Simulation summary

Rb2PdI3Cl (Amm2)
functional: r2SCAN+rVV10
magnetic moment: 0.0 μB per atom